Computed values

DD-RSH-CAM gives Ba_{Hf} in HfZrO4 in #2 (ordered phase of the alloy) (remark: this charge state isn't settled) a nearest-neighbour distance d_NN of Ba (neighbour: O), charge +2 of 2.37 Å, a distance of the Ba atom from the lattice site, charge +2 of 0.80 Å, a nearest-neighbour distance d_NN of Ba (neighbour: O), charge +1 of 2.38 Å, a distance of the Ba atom from the lattice site, charge +1 of 0.57 Å, a nearest-neighbour distance d_NN of Ba (neighbour: O), charge 0 of 2.37 Å and a distance of the Ba atom from the lattice site, charge 0 of 0.62 Å.
DD-r2SCAN predicts that B_{i} in cubic BN (spin magnetic moments of 1 and 0 μB in charge states 0 and -1, respectively) (remark: such values missed their lab check) has a full width at half maximum of the emission band at 0 K for electron capture at charge 0 of 0.63 eV and a free-to-bound emission linewidth at 0 K (hole capture in charge state -1) of 0.65 eV.
r2SCAN meta-GGA gives an In atom (bonded to 6 O; to 5 O without the defect; 2.75 Å from the defect) at interstitial H (charge -1; as a hydroxyl; nearest metals Zn at 2.5 Å, Zn at 2.6 Å, In at 2.7 Å, In at 2.8 Å and In at 3.1 Å) in a-InGaZnO (In:Ga:Zn = 1:3:6) (remark: such values missed their lab check, which had only other elements; a learned potential made the glass; metals trap two of the electrons, and in HSE06 such forms are almost never as stable as charge +1) a ¹¹⁵In quadrupolar coupling constant C_Q of 277 MHz and a quadrupolar asymmetry parameter η_Q of 0.75.
B3LYP-D4/C-PCM with 12 explicit outer waters gives [PtI(H2O)3]⁺ dissolved in water (singlet square-planar complex) an average bond distance r(Pt–I) of 2.622 Å, an average Pt–O_w bond distance of 2.071 Å, a number of hydrogen bonds accepted from the solute by outer-shell water molecules of 6 and a number of hydrogen bonds donated to the solute by outer-shell water molecules of 3.